Simulation summary

Crystal	Symmetry	Case	Method	Remark	Result
Nb3MoN4	P-6m2, no. 187	neutral N vacancy (next to 3 Mo and 3 Nb), 32-atom cell	r2SCAN	-	mean outward shift of the defect site's first shell of neighbours -0.031 Å; largest shift of a host atom 0.087 Å
WMo7	R-3m, no. 166	neutral Mo vacancy (site 1 of 3), 32-atom cell	r2SCAN	-	mean outward shift of the defect site's first shell of neighbours -0.010 Å; largest shift of a host atom 0.031 Å
TaW3Mo3N7	Cm, no. 8	neutral Mo vacancy (site 3 of 3), 42-atom cell	r2SCAN	-	mean outward shift of the defect site's first shell of neighbours 0.031 Å; largest shift of a host atom 0.125 Å
BaAgAuSnSe4	C2	neutral Sn vacancy, 32-atom cell	r2SCAN	-	mean outward shift of the defect site's first shell of neighbours -0.103 Å; largest shift of a host atom 0.302 Å
Ir2CuZn5	I4/mmm, no. 139	neutral Zn vacancy (next to 4 Ir and 8 Zn), 32-atom cell	r2SCAN	-	mean outward shift of the defect site's first shell of neighbours -0.041 Å; largest shift of a host atom 0.104 Å
Y3Fe8Ni	R-3m	neutral Y vacancy (16-fold site), 36-atom cell	PBEsol	-	mean outward shift of the defect site's first shell of neighbours -0.028 Å; largest shift of a host atom 0.391 Å
PdZn3	C2/m	neutral Zn vacancy (site 3 of 3), 32-atom cell	r2SCAN	-	mean outward shift of the defect site's first shell of neighbours -0.039 Å; largest shift of a host atom 0.089 Å
Zr4GaAl	P4/mcc, no. 124	neutral Al vacancy, 24-atom cell	r2SCAN	-	mean outward shift of the defect site's first shell of neighbours 0.000 Å; largest shift of a host atom 0.054 Å
GaAl5Sb6	R3	neutral Sb-on-Ga antisite, 48-atom cell	HSE06	-	mean outward shift of the defect site's first shell of neighbours 0.271 Å; largest shift of a host atom 0.295 Å
Ca2Pd3Sn2	R3m, no. 160	neutral Sn vacancy (11-fold site), 28-atom cell	PBEsol	-	mean outward shift of the defect site's first shell of neighbours 0.017 Å; largest shift of a host atom 0.293 Å
TiRh2Ni	P4/mmm, no. 123	neutral Ni-on-Ti antisite, 32-atom cell	r2SCAN	-	mean outward shift of the defect site's first shell of neighbours -0.031 Å; largest shift of a host atom 0.033 Å
Ta2NbWCo8	P3m1	neutral W-on-Ta antisite (next to 12 Co, 3 Ta and 1 W), 36-atom cell	r2SCAN	-	mean outward shift of the defect site's first shell of neighbours -0.017 Å; largest shift of a host atom 0.063 Å
PtPdNi2	P4/mmm	neutral Pd vacancy, 32-atom cell	PBEsol	-	mean outward shift of the defect site's first shell of neighbours -0.066 Å; largest shift of a host atom 0.073 Å
InSb5Te9	P1, no. 1	neutral Te vacancy (site 3 of 9), 30-atom cell	r²SCAN+D3(BJ)	-	mean outward shift of the defect site's first shell of neighbours -0.067 Å; largest shift of a host atom 0.224 Å
Hf4AuZn3	Pmm2	neutral Hf vacancy (next to 4 Au, 6 Hf and 3 Zn), 32-atom cell	r2SCAN	-	mean outward shift of the defect site's first shell of neighbours -0.011 Å; largest shift of a host atom 0.141 Å
Pb6CdTe7	I4/mmm, no. 139	neutral Te vacancy (site 2 of 4), 28-atom cell	PBEsol	-	mean outward shift of the defect site's first shell of neighbours -0.122 Å; largest shift of a host atom 0.367 Å
YSc2Cu	Cmcm	neutral Sc-on-Y antisite, 32-atom cell	r2SCAN	doubtful: the result may have an error that comes from the set-up or the analysis	mean outward shift of the defect site's first shell of neighbours -0.095 Å
Zr8Ga4CN3	P-3m1, no. 164	neutral Zr vacancy (site 4 of 4), 48-atom cell	r2SCAN	-	mean outward shift of the defect site's first shell of neighbours 0.142 Å; largest shift of a host atom 0.520 Å
Ti3NbGe8	C222, no. 21	neutral Ge-on-Ti antisite (site 1 of 2), 24-atom cell	r2SCAN	-	mean outward shift of the defect site's first shell of neighbours 0.079 Å; largest shift of a host atom 0.105 Å
InAl2AsSb2	P1, no. 1	neutral Sb vacancy (next to 1 Al and 3 In), 48-atom cell	r2SCAN	-	mean outward shift of the defect site's first shell of neighbours -0.375 Å; largest shift of a host atom 0.788 Å
Mo2STe3	P3m1	neutral Te vacancy (site 4 of 6), 36-atom cell	r²SCAN+rVV10	-	mean outward shift of the defect site's first shell of neighbours 0.158 Å; largest shift of a host atom 0.270 Å
Ba5Ga5Sn	P-6m2, no. 187	neutral Sn-on-Ga antisite (4-fold site), 33-atom cell	r2SCAN	-	mean outward shift of the defect site's first shell of neighbours 0.144 Å; largest shift of a host atom 0.154 Å
Sc2CuGa2	P4/mbm	neutral Sc-on-Ga antisite, 30-atom cell	r2SCAN	-	mean outward shift of the defect site's first shell of neighbours 0.099 Å; largest shift of a host atom 0.272 Å
Rh3Sn	P63/mmc, no. 194	neutral Rh-on-Sn antisite, 24-atom cell	r2SCAN	-	mean outward shift of the defect site's first shell of neighbours -0.045 Å; largest shift of a host atom 0.065 Å
WIr2Co	Amm2, no. 38	neutral Co-on-Ir antisite (site 2 of 3), 32-atom cell	PBEsol	-	mean outward shift of the defect site's first shell of neighbours -0.029 Å; largest shift of a host atom 0.042 Å
Sc4InAlN6	Pm	neutral N vacancy (next to 2 Al, 1 In and 3 Sc), 24-atom cell	r2SCAN	-	mean outward shift of the defect site's first shell of neighbours 0.048 Å; largest shift of a host atom 0.378 Å
Fe3CoPt2Ni2	Pmmm, no. 47	neutral Ni vacancy (next to 8 Fe and 4 Pt), 32-atom cell	r2SCAN	-	mean outward shift of the defect site's first shell of neighbours -0.005 Å; largest shift of a host atom 0.088 Å
Cd3Hg3S5Se	P1, no. 1	neutral Cd vacancy (site 2 of 3), 36-atom cell	r2SCAN	-	mean outward shift of the defect site's first shell of neighbours -0.217 Å; largest shift of a host atom 0.303 Å
ScGeNbO6	P42nm, no. 102	neutral Ge-on-Nb antisite, 36-atom cell	r2SCAN	-	mean outward shift of the defect site's first shell of neighbours -0.060 Å; largest shift of a host atom 0.092 Å
Sc4AgZnGa2	R-3m, no. 166	neutral Sc vacancy (8-fold site), 32-atom cell	r2SCAN	-	mean outward shift of the defect site's first shell of neighbours -0.123 Å; largest shift of a host atom 0.414 Å
PuB2C	R-3m, no. 166	neutral B vacancy, 24-atom cell	PBEsol	doubtful: the result may have an error that comes from the set-up or the analysis	mean outward shift of the defect site's first shell of neighbours -0.176 Å
Sc9Ga3O2	P-3m1	neutral Sc vacancy (13-fold site), 28-atom cell	r2SCAN	-	mean outward shift of the defect site's first shell of neighbours -0.040 Å; largest shift of a host atom 0.332 Å